Calculated properties

r2SCAN gives Ti2Ge in P63/mmc a highest magnetic moment on any atom of 0.41 μ_B, a μ_0M of 0.00 T, an abs(P(E_F)) of 0.00 % and an energy change from FM to the most stable non-FM ordering of -7 meV per magnetic atom.
r²SCAN0 gives Ag8Bi7OsF32 in C2/m a highest magnetic moment on any atom of 0.58 μ_B and a μ_0M of 0.02 T.
r2SCAN predicts that VMnSb2 in P-3m1 has a highest magnetic moment on any atom of 3.84 μ_B, a μ_0M of 0.63 T, an abs(P(E_F)) of 71 % and an energy change from FM to the most stable non-FM ordering of -13 meV per magnetic atom.
r2SCAN gives BaLaSi2 in Cmcm a highest magnetic moment on any atom of 0.08 μ_B, a μ_0M of 0.00 T and an abs(P(E_F)) of 0.00 %.
r2SCAN predicts that Pb7CuTi8O24 in P4mm (remark: the magnetic order is undecided) has a highest magnetic moment on any atom of 0.62 μ_B, a μ_0M of 0.02 T and an energy change from FM to the most stable non-FM ordering of 0.0 meV per magnetic atom.
r2SCAN predicts that Co2ZnSi in Fm-3m has a highest magnetic moment on any atom of 0.63 μ_B, a μ_0M of 0.00 T, an abs(P(E_F)) of 0.00 % and an energy change from FM to the most stable non-FM ordering of -30 meV per magnetic atom.
r²SCAN+rVV10 gives Ag16Hg7FeSn8Se32 in Cm (remark: the magnetic order is undecided) a highest magnetic moment on any atom of 3.32 μ_B, a μ_0M of 0.03 T and an energy change from FM to the most stable non-FM ordering of 0.0 meV per magnetic atom.
r²SCAN+U gives Fe15Ge8O36 in P-1 a highest magnetic moment on any atom of 3.99 μ_B, a μ_0M of 0.00 T and an energy change from FM to the most stable non-FM ordering of -53 meV per magnetic atom.
r²SCAN+U gives Bi3FeO6 in Cmc21 a highest magnetic moment on any atom of 3.71 μ_B, a μ_0M of 0.00 T and an energy change from FM to the most stable non-FM ordering of -3 meV per magnetic atom.
r²SCAN+U gives Ti2VO5 in Cc a highest magnetic moment on any atom of 1.91 μ_B, a μ_0M of 0.00 T and an energy change from FM to the most stable non-FM ordering of -21 meV per magnetic atom.
r²SCAN+U predicts that SrBiFeTiO6 in P21 has a highest magnetic moment on any atom of 3.97 μ_B, a μ_0M of 0.00 T and an energy change from FM to the most stable non-FM ordering of -15 meV per magnetic atom.
Measurements on Co2NbGa (Fm-3m) find a saturation moment per atom of 0.347 μB (L2_1). r2SCAN predicts that Co2NbGa in Fm-3m has a highest magnetic moment on any atom of 1.18 μ_B, a μ_0M of 0.45 T, an abs(P(E_F)) of 100 % and an energy change from FM to the most stable non-FM ordering of 121 meV per magnetic atom.
r2SCAN predicts that K2CoO2 in P21/c has a highest magnetic moment on any atom of 2.13 μ_B, a μ_0M of 0.00 T and an energy change from FM to the most stable non-FM ordering of -104 meV per magnetic atom.
r2SCAN predicts that Y2Fe3Al in R-3m has a highest magnetic moment on any atom of 2.59 μ_B, a μ_0M of 0.00 T, an abs(P(E_F)) of 0.00 % and an energy change from FM to the most stable non-FM ordering of -83 meV per magnetic atom.
r²SCAN+rVV10 predicts that Mn2Al in I4/mmm has a highest magnetic moment on any atom of 3.07 μ_B, a μ_0M of 0.00 T, an abs(P(E_F)) of 0.00 % and an energy change from FM to the most stable non-FM ordering of -50 meV per magnetic atom.
r²SCANh predicts that TiAl35As18P18 in Pm (remark: the magnetic order is undecided) has a highest magnetic moment on any atom of 0.79 μ_B and a μ_0M of 0.01 T.